Calculated properties

α-NbO(PO4), 300 K by r2SCAN -> lattice thermal conductivity (a) 12 W/(m K), lattice thermal conductivity (b) 12 W/(m K), lattice thermal conductivity (c) 6.3 W/(m K)
AuF [#62], 300 K by r2SCAN+rVV10 -> lattice thermal conductivity 9.7 W/(m K), isotopically pure lattice thermal conductivity 9.7 W/(m K), lattice thermal conductivity in 100 nm grains 7.4 W/(m K), lattice thermal diffusivity 3.8 mm²/s, isochoric heat capacity 2.56 MJ/(m³ K), heat capacity weighted anharmonic linewidth percent of frequency 1.7
AlPSe3S [P1], at 600 K by r2SCAN+rVV10 -> lattice thermal conductivity 2.1 W/(m K), isotopically pure lattice thermal conductivity 2.2 W/(m K), lattice thermal conductivity in 100 nm grains 1.6 W/(m K), lattice thermal diffusivity 1.3 mm²/s, isochoric heat capacity 1.60 MJ/(m³ K), heat capacity weighted anharmonic linewidth percent of frequency 2.3
CrSnO4 [#12], 300 K by r2SCAN+U -> lattice thermal conductivity (a) 20 W/(m K), lattice thermal conductivity (b) 27 W/(m K), lattice thermal conductivity (c) 38 W/(m K)